Calculated properties

[CCSD(T)//ωB97X-D3(BJ)] the gas-phase dissociative ionization e⁻ + YCl2(NEt2) → YCl2 + NEt2⁺ (rearranged) + 2 e⁻ (remark: not checked against measurements): thermochemical threshold Eth(0 K) = 9.03 eV
[r2SCAN with a full core hole] InGaZnO₄ (amorphous, low density, 4.75 g/cm³), O atom (neighbours Ga at 1.89 Å (which has 4 O), Zn at 2.00 Å (2 O), Zn at 2.13 Å (4 O), In at 2.21 Å (5 O); 2.5 Å from the defect) at an O vacancy (charge 0; the missing O was bonded to 2 In and 1 Zn; nearest metals Zn at 1.6 Å, In at 1.9 Å, In at 2.5 Å, Ga at 3.0 Å and Ga at 3.5 Å) (remark: such values missed their lab check; a learned potential made the glass): defect-induced shift of the same atom's O K-edge onset = -0.49 eV, E_centroid(with defect) − E_centroid(without defect) for the same atom's O K-edge absorption = -0.04 eV
[r2SCAN+rVV10] zb-ZnS(110), bare, etch step *ZnF + HF(g) → *ZnF-F + H (on 1 S) (HF splitting its H-F bond; once the site has reacted with 1 HF), periodic surface cell, 1.22 nm² in area (remark: not checked against measurements; a barrierless path may exist; a higher saddle may lie on the way; the saddle covers only a later part of the step; the saddle covers only part of the step): backward reaction barrier = 0.29 eV
[r2SCAN+rVV10] HfF₄ in the amorphous phase, ligand transfer F* + Ga(CH3)3 → CH3* + GaF(CH3)2, which hands CH3 to a top Hf atom (originally bonded to 6 F), periodic surface cell, 1.39 nm² in area (remark: one site of one small amorphous model): q_Bader(F, reacting atom) at the TS = -0.75 e, q_Bader(Hf, reacting atom) at the TS = 2.81 e, q_Bader(Ga, reacting atom) at the TS = 1.46 e, q_Bader(C, reacting atom) at the TS = -0.56 e
[r2SCAN+rVV10] pristine monoclinic ZrO₂(-111), Si atom (in C2H6ClSi; bonded to 2 C and Cl, and to O of the surface) of reacted SiMe2Cl2 (split into C2H6ClSi (on O and Zr) and Cl (on Zr)), θ = 0.75 nm⁻² (remark: other products may be lower): d_min(Si–C) = 1.84 angstrom, largest bonded Si–C distance = 1.86 angstrom, bond distance R(Si–Cl) = 2.15 angstrom, distance from adsorbate Si to the bonded surface O atom = 1.63 angstrom, Δz above the uppermost heavy atom of the adsorbate-free surface = 1.7 angstrom
[ωB97M-V/SMD//B3LYP-D4] Si–Si bond rupture on H₂O attack in aqueous medium (silicon represented by the cluster Si(SiH₃)F₂–SiH₃), associative pathway in pure water, 2 extra explicit H2O (remark: this method missed its lab check): ΔG‡ at 25 °C (maximum rise in G from the reactants or any prior minimum) = 92.5 kJ/mol, base-10 logarithm of the per-bond Eyring rate (s⁻¹) in neat water at 25 °C = -3.4
[PBEsol on r2SCAN geometries] (110) surface of GaAs, initially bare, with 5.9 chlorine atoms added per square nanometer, recoil ejection of GaCl from the surface, GaCl kicked as a whole normal to and out of the surface, 2 Ga-As and 1 Ga-Cl bonds to the surface, Ga lying 1.95 Å below the top atom, 1.35 nm² lateral cell, 0 K (remark: not checked against measurements): energy required to fully detach neutral GaCl without re-optimisation of either fragment = 3.30 eV
[HSE06] N on O's site with added H near the interface of amorphous SiO2 on amorphous InGaZnO4, 6.5 Å into the amorphous InGaZnO4 from interface 1 (remark: one site in one model; includes a wider rearrangement of the stack; an unsure charge correction; the passivant doesn't stay bonded at the defect; not checked against measurements): detachment energy of hydrogen as a free atom, with the charge state staying at +5 = 3.93 eV, detachment energy of hydrogen as a free atom, with the charge state staying at +4 = 2.46 eV, detachment energy of hydrogen as a free atom, with the charge state staying at +3 = 3.17 eV, H binding energy with EF at the valence band edge of a-InGaZnO₄ (free-atom reference, positive = bound) = 5.87 eV, E_bind of H (isolated-atom reference, positive = stable against loss of the atom), EF at mid-gap of amorphous InGaZnO₄ = 4.55 eV